{"compound": "Ba2Ru2P2N", "space_group": "#12", "method": "r²SCAN", "density of electronic states at ε_F [per eV per atom]": 0.41}
{"compound": "BaAg2VSeS3", "space_group": "#1", "method": "r²SCAN", "density of electronic states at ε_F [per eV per atom]": 0.096}
{"compound": "LaNi2GaN", "space_group": "Cmcm", "method": "r²SCAN", "density of electronic states at ε_F [per eV per atom]": 0.53}
{"compound": "Sc6Ag5Au", "space_group": "#65", "method": "r²SCAN", "density of electronic states at ε_F [per eV per atom]": 0.68}
{"compound": "PrCo2Ga8", "space_group": "#55", "method": "r²SCAN", "density of electronic states at ε_F [per eV per atom]": 0.31}
{"compound": "La11Ag4Al9", "space_group": "Cmmm", "method": "r²SCAN", "density of electronic states at ε_F [per eV per atom]": 0.58}
{"compound": "Hf6CrBi2", "space_group": "P-62m", "method": "r²SCAN", "density of electronic states at ε_F [per eV per atom]": 0.55}
{"compound": "Sr2CoB10", "space_group": "Pbam", "method": "r²SCAN", "density of electronic states at ε_F [per eV per atom]": 0.025}
{"compound": "Ag2BiSbTe4", "space_group": "#119", "method": "r2SCAN+rVV10", "density of electronic states at ε_F [per eV per atom]": 0.22}
{"compound": "La2Zn", "space_group": "C2/m", "method": "r²SCAN", "density of electronic states at ε_F [per eV per atom]": 0.92}
{"compound": "CePtAl5", "space_group": "P4/mmm", "method": "r²SCAN", "density of electronic states at ε_F [per eV per atom]": 0.45}
{"compound": "La5Sn3", "space_group": "#193", "method": "r²SCAN", "density of electronic states at ε_F [per eV per atom]": 0.57}
{"compound": "NiZn3", "space_group": "#194", "method": "r²SCAN", "density of electronic states at ε_F [per eV per atom]": 0.37}
{"compound": "VPd3Au12", "space_group": "#123", "method": "r²SCAN", "density of electronic states at ε_F [per eV per atom]": 0.48}
{"compound": "La3Pd4Ge2", "space_group": "#12", "method": "r²SCAN", "density of electronic states at ε_F [per eV per atom]": 0.68}
{"compound": "Pt4Cu3", "space_group": "#146", "method": "r²SCAN", "density of electronic states at ε_F [per eV per atom]": 0.83}
{"compound": "TbH3", "space_group": "Fm-3m", "method": "r²SCAN", "density of electronic states at ε_F [per eV per atom]": 0.061}
{"compound": "TaFe", "space_group": "#166", "method": "r²SCAN", "density of electronic states at ε_F [per eV per atom]": 0.77}
{"compound": "HfAu2Zn", "space_group": "#194", "method": "r²SCAN", "density of electronic states at ε_F [per eV per atom]": 0.56}
{"compound": "Ti5Pd4In", "space_group": "#47", "method": "r²SCAN", "density of electronic states at ε_F [per eV per atom]": 0.77}
{"compound": "SrAl3Si", "space_group": "I4mm", "method": "r²SCAN", "density of electronic states at ε_F [per eV per atom]": 0.33}
{"compound": "WCrB", "space_group": "#51", "method": "r²SCAN", "density of electronic states at ε_F [per eV per atom]": 0.39}
{"compound": "Ca3Pt5Ga6", "space_group": "#59", "method": "r²SCAN", "density of electronic states at ε_F [per eV per atom]": 0.47}
{"compound": "Sr3SnGe3", "space_group": "#63", "method": "r²SCAN", "density of electronic states at ε_F [per eV per atom]": 0.36}
{"compound": "TiAuGa", "space_group": "#194", "method": "r²SCAN", "density of electronic states at ε_F [per eV per atom]": 0.55}
{"compound": "LuCuSn", "space_group": "#186", "method": "r²SCAN", "density of electronic states at ε_F [per eV per atom]": 0.12}
{"compound": "PdRh2Se4", "space_group": "#12", "method": "r²SCAN", "density of electronic states at ε_F [per eV per atom]": 0.52}
{"compound": "Sr2CuRhO6", "space_group": "#87", "method": "r²SCAN", "density of electronic states at ε_F [per eV per atom]": 0.20}
{"compound": "Nb3Mn7FeIn", "space_group": "#156", "method": "r²SCAN", "density of electronic states at ε_F [per eV per atom]": 0.79}
{"compound": "Ti8C3ON4", "space_group": "#166", "method": "r²SCAN", "density of electronic states at ε_F [per eV per atom]": 0.34}
{"compound": "TaSe3", "space_group": "P21/m", "method": "r2SCAN+rVV10", "density of electronic states at ε_F [per eV per atom]": 0.15}
{"compound": "AuGa5", "space_group": "C2/m", "method": "r²SCAN", "density of electronic states at ε_F [per eV per atom]": 0.30}